First-principles data

bilayer of WSSe (Se-W-S from the bottom) on WSSe (S-W-Se from the bottom) midway between AbA BaB and AbA CbC stacking, stacking sequence read from the bottom up, capital letters denote anions / rev-vdW-DF2 (remark: not checked against measurements; sensitive to the choice of valence shells) / E − E(AbA BaB): 27.62 meV per unit cell / van der Waals gap (distance between facing atomic planes): 3.371 angstrom
antiparallel bilayer of WS2 on MoS2 midway between AbA BaB and AbA CbC stacking, stacking listed bottom to top, anions in uppercase, layers strained to a common in-plane lattice constant / rev-vdW-DF2 in Quantum ESPRESSO on VASP's geometries (remark: not checked against measurements; sensitive to the choice of valence shells) / E − E(AbA BaB): 21.06 meV per unit cell
a bilayer of WSSe (Se-W-S from the bottom) on MoSSe (Se-Mo-S from the bottom) in AbA CbC stacking, sites lettered from the bottom, anions in capitals, strained to a common lattice / LDA (remark: not checked against measurements) / E − E(AbA BaB): 31.89 meV per unit cell / van der Waals gap (distance between facing atomic planes): 3.108 angstrom / change in electrostatic potential from the bottom vacuum to the top vacuum: -1248.4 mV / rigid-layer shear (C) mode frequency: 12.6 cm^-1 / interlayer breathing frequency ωLB in the rigid-layer model: 26.0 cm^-1
MoSe2 (bottom)/MoSSe (top) bilayer with stacking sequence AbA CbC and S-Mo-Se planes in ascending order, stacking listed bottom to top, anions in uppercase, layers strained to a common in-plane lattice constant / optB86b-vdW (remark: not checked against measurements; sensitive to the choice of valence shells) / E − E(AbA BaB): 15.36 meV per unit cell / van der Waals gap (distance between facing atomic planes): 3.143 angstrom
bilayer of H-WSTe (Te-W-S from the bottom) on WSe2 with its upper layer shifted 7/12 of the cell's long diagonal from AbA AcA stacking, sites lettered from the bottom, anions in capitals, strained to a common lattice, AbA BaB is at 1/3 / r2SCAN+rVV10 (remark: not checked against measurements) / E − E(AbA BaB): 34.93 meV per unit cell / van der Waals gap (distance between facing atomic planes): 3.648 angstrom / change in electrostatic potential from the bottom vacuum to the top vacuum: -1367.6 mV
a bilayer of MoSSe (Se-Mo-S from the bottom) on WSe2 midway between AbA BaB and AbA CbC stacking, sites lettered from the bottom, anions in capitals, strained to a common lattice / RPA@PBEsol on r2SCAN+rVV10 geometries (remark: not checked against measurements; sensitive to the layer spacing, which this method didn't relax) / E − E(AbA BaB): 24.66 meV per unit cell
bilayer H-MoSTe (top, Te-Mo-S upward)/MoSe2 (bottom) with stacking order AbA CbC, stacking listed bottom to top, anions in uppercase, layers strained to a common in-plane lattice constant / r2SCAN+rVV10 (remark: not checked against measurements) / E − E(AbA BaB): 31.38 meV per unit cell / van der Waals gap (distance between facing atomic planes): 3.605 angstrom / change in electrostatic potential from the bottom vacuum to the top vacuum: -1379.2 mV / rigid-layer shear (C) mode frequency: 9.3 cm^-1 / interlayer breathing frequency ωLB in the rigid-layer model: 26.0 cm^-1 / interlayer charge transfer (electrons moved from the lower to the upper layer): -4.91 ×10¹² cm⁻²
bilayer H-MoSTe (top, Te-Mo-S upward)/WSe2 (bottom) with stacking order AbA CbC, stacking listed bottom to top, anions in uppercase, layers strained to a common in-plane lattice constant / RPA@PBEsol on r2SCAN+rVV10 geometries (remark: not checked against measurements; sensitive to the layer spacing, which this method didn't relax) / E − E(AbA BaB): 31.91 meV per unit cell
WSe2 (bottom)/WSSe (top) bilayer with stacking sequence AbA CbC and Se-W-S planes in ascending order, stacking listed bottom to top, anions in uppercase, layers strained to a common in-plane lattice constant / HSE06-D3(BJ) on r2SCAN+rVV10 geometries (remark: not checked against measurements; sensitive to the layer spacing, which this method didn't relax) / E − E(AbA BaB): 40.10 meV per unit cell
antiparallel bilayer of WSe2 in AbA AcA stacking, stacking sequence read from the bottom up, capital letters denote anions / rev-vdW-DF2 (remark: not checked against measurements; sensitive to the choice of valence shells) / E − E(AbA BaB): 75.16 meV per unit cell / van der Waals gap (distance between facing atomic planes): 3.762 angstrom
antiparallel bilayer of H-WTe2 on H-MoTe2 midway between AbA BaB and AbA CbC stacking, stacking listed bottom to top, anions in uppercase, layers strained to a common in-plane lattice constant / HSE06-D3(BJ) on r2SCAN+rVV10 geometries (remark: not checked against measurements; sensitive to the layer spacing, which this method didn't relax) / E − E(AbA BaB): 71.19 meV per unit cell
bilayer of MoSSe (S-Mo-Se from the bottom) on MoSSe (Se-Mo-S from the bottom) in AbA AcA stacking, stacking sequence read from the bottom up, capital letters denote anions / optB86b-vdW (remark: not checked against measurements; sensitive to the choice of valence shells) / E − E(AbA BaB): 69.44 meV per unit cell / van der Waals gap (distance between facing atomic planes): 3.596 angstrom
antiparallel bilayer of MoSe2 midway between AbA BaB and AbA CbC stacking, stacking sequence read from the bottom up, capital letters denote anions / LDA (remark: not checked against measurements) / E − E(AbA BaB): 32.53 meV per unit cell / van der Waals gap (distance between facing atomic planes): 3.224 angstrom
antiparallel bilayer of MoS2 in AbA CbC stacking, stacking sequence read from the bottom up, capital letters denote anions / optB86b-vdW (remark: not checked against measurements; sensitive to the choice of valence shells) / E − E(AbA BaB): 15.57 meV per unit cell / van der Waals gap (distance between facing atomic planes): 3.114 angstrom
antiparallel bilayer of WS2 in AbA AcA stacking, stacking sequence read from the bottom up, capital letters denote anions / HSE06-D3(BJ) on r2SCAN+rVV10 geometries (remark: not checked against measurements; sensitive to the layer spacing, which this method didn't relax) / E − E(AbA BaB): 118.91 meV per unit cell